crystal, space group, system, theory, result
Sc8N7, Fm-3m, "wavelength: 555, thickness: 200", DFT-PBEsol, b* 0.0; C* (CIE L*C*h) 1; flat-surface solar absorptance 67 %; visible light transmission (VLT) at 200 nm film thickness 1 %; width of the hyperbolic energy window 0.00 eV; polarization contrast in reflectance at 555 nm 0 points
AgAuHg, P3m1, "wavelength: 633, thickness: 10", r2SCAN+rVV10, b* 6; C* (CIE L*C*h) 6; flat-surface solar absorptance 19 %; visible light transmission (VLT) at 10 nm film thickness 33 %; width of the hyperbolic energy window 0.00 eV; polarization contrast in reflectance at 633 nm 9 points
Y4BiTe3, Pm-3m, "wavelength: 633, thickness: 10", DFT-PBEsol, b* -4; C* (CIE L*C*h) 5; flat-surface solar absorptance 54 %; visible light transmission (VLT) at 10 nm film thickness 52 %; width of the hyperbolic energy window 0.00 eV; polarization contrast in reflectance at 633 nm 0 points
Ba2Pd, P4_2/mnm, "wavelength: 633, thickness: 10", DFT-PBEsol, b* 14; C* (CIE L*C*h) 16; flat-surface solar absorptance 49 %; visible light transmission (VLT) at 10 nm film thickness 52 %; width of the hyperbolic energy window 0.00 eV; polarization contrast in reflectance at 633 nm 9 points
Sr4MgPd, F-43m, "wavelength: 633, thickness: 10", DFT-r2SCAN, b* 10; C* (CIE L*C*h) 10; flat-surface solar absorptance 37 %; visible light transmission (VLT) at 10 nm film thickness 48 %; width of the hyperbolic energy window 0.00 eV; polarization contrast in reflectance at 633 nm 0 points
Ba2MnTe6, Amm2, "wavelength: 633, thickness: 10", r2SCAN+rVV10, b* 31; C* (CIE L*C*h) 32; flat-surface solar absorptance 42 %; visible light transmission (VLT) at 10 nm film thickness 81 %; width of the hyperbolic energy window 2.03 eV; polarization contrast in reflectance at 633 nm 62 points
Li63Al8N8, P3m1, "wavelength: 800, thickness: 10", DFT-r2SCAN, b* 4; C* (CIE L*C*h) 4; flat-surface solar absorptance 6 %; visible light transmission (VLT) at 10 nm film thickness 82 %; width of the hyperbolic energy window 0.00 eV; polarization contrast in reflectance at 800 nm 2 points
Pt3Te22, Cm, "wavelength: 633, thickness: 10", DFT-r2SCAN, b* 2; C* (CIE L*C*h) 2; flat-surface solar absorptance 20 %; visible light transmission (VLT) at 10 nm film thickness 28 %; width of the hyperbolic energy window 0.00 eV; polarization contrast in reflectance at 633 nm 20 points